[a calculation of effective masses (r²SCAN on HSE06's structure, without spin-orbit coupling)] Be4TeO7 (F-43m): holes' least distance to the next band, among the states near their edge = 0.00 eV, hole mass in the lightest direction = 2.57 mₑ, hole mass in the heaviest direction = 2.57 mₑ, distance from the holes' edge to the other spin's = 0.00 eV, holes' distance to the next band at their edge = 0.00 eV